First-principles data

Calculations on Nb3MoN4 [P-6m2, #187] with AM05 yield a density of states within about 0.4 eV of the Fermi level of 0.338 states/eV per atom.

Calculations on Au substituting for Rh in Cr2Rh [Fd-3m] (1 in 8) with HSE06 (remark: doubtful: the cell isn't fully relaxed) yield a density of states within about 0.4 eV of the Fermi level of 0.548 states/eV per atom.

With PBEsol, we obtain for AgCu2AlIn3 [Amm2, #38] a density of states within about 0.4 eV of the Fermi level of 0.373 states/eV per atom.

With HSEsol, we obtain for TiPd5Sb [P4/mmm] a density of states within about 0.4 eV of the Fermi level of 0.382 states/eV per atom.

Calculations on La2Rh3Ge [P63/mmc] with vdW-DF2 yield a density of states within about 0.4 eV of the Fermi level of 0.680 states/eV per atom.

Calculations on the point defect Ar_{i}× in Nb4AlGeC2 [P-6m2, #187] (32-atom cell) with HSEsol yield a density of states within about 0.4 eV of the Fermi level of 0.343 states/eV per atom.

Calculations on the point defect Hf_{Ta} in Ta4Mo5 [I4/mmm, #139] (1 in 12) with OFR2 yield a density of states within about 0.4 eV of the Fermi level of 0.717 states/eV per atom.

With HSE06, we obtain for HfZr4Nb2N7 [Cm, #8] a density of states within about 0.4 eV of the Fermi level of 0.292 states/eV per atom.

Calculations on the point defect Br_{O} (site 2 of 6) in Sc3ZrO6 [P21/m, #11] (1 in 24) with PBEsol yield a density of states within about 0.4 eV of the Fermi level of 0.149 states/eV per atom.

Calculations on HfTi3Nb2N6 [P4/mmm, #123] with HSE06 yield a density of states within about 0.4 eV of the Fermi level of 0.330 states/eV per atom.

Calculations on the point defect Br_{Te} in Hf2Te3 [R-3, #148] (1 in 18) with HSEsol yield a density of states within about 0.4 eV of the Fermi level of 0.365 states/eV per atom.

With SCAN+rVV10, we obtain for Ta4Mn6NiAu [P-3m1, #164] a density of states within about 0.4 eV of the Fermi level of 0.832 states/eV per atom.

Calculations on the point defect Ag_{Pt} (next to 8 Cu and 4 Pt) in Pt5PdCu6 [P2/m, #10] (1 in 10) with LDA yield a density of states within about 0.4 eV of the Fermi level of 0.915 states/eV per atom.

Calculations on Ti substituting for In in PdIn [Pm-3m] (25% Ti) with rev-vdW-DF2 yield a density of states within about 0.4 eV of the Fermi level of 0.873 states/eV per atom, a net spin moment of the cell of 0.001 μB and a largest spin moment on one atom of 0.001 μB.

With PBEsol, we obtain for a neutral Ag vacancy (next to 6 Ag, 1 Al and 7 Mg) in Mg3Ag4Al [R-3m] (32-atom cell) a density of states within about 0.4 eV of the Fermi level of 0.279 states/eV per atom.

With PBEsol, we obtain for Sc3Ni7B2 [C2/m, #12] a density of states within about 0.4 eV of the Fermi level of 0.590 states/eV per atom.